Calculations on BaTiTeO6 (P312) with HSE06 yield an E<sub>f</sub> of -2.32 eV/atom. With HSE06, we obtain for NaBaP (P-62m) a calculated minimum vertical gap between the valence and conduction bands of 1.55 eV. Calculations on zinc-blende GaSb (F-43m) with r2SCAN+rVV10 yield a magnetic moment of 0.00 μB per atom. Calculations on ZnC<sub>4</sub>O<sub>4</sub> (I-4) (gap: HSE06, wavelength: 589, thickness: 500) with an independent-particle absorption spectrum (r2SCAN, shifted to HSE06's gap) yield a calculated energy of the absorption threshold above the fundamental gap of 0.33 eV, a refractive index at 589 nm of 1.93 and a refractive-index anisotropy at 589 nm of 0.618. Calculations on Ba<sub>2</sub>MgCl<sub>6</sub> (Fm-3m) with time-dependent LDA yield a main EELS peak energy (TDDFT) of 23.8 eV. With r²SCAN, we obtain for HfGeTe (P4/nmm) an E<sub>f</sub> of -0.76 eV/atom. Calculations on B<sub>3</sub>AsSe<sub>6</sub> (Pa-3) with r²SCAN yield a magnetic moment of 0.00 μB per atom. Calculations on RbCuO (Cmcm) with the Bethe-Salpeter equation (on r2SCAN's bands) yield a BSE binding energy of the lowest singlet exciton of 0.723 eV, an E(first bright exciton) − E(S<sub>1</sub>) of 252 meV, a total oscillator strength of the lowest bright exciton of 1.60 per nm³, a f<sub>osc</sub> (first bright exciton, optimal polarization) of 4.8 per nm³ and an energy of the lowest singlet exciton relative to the lowest triplet of 114.1 meV.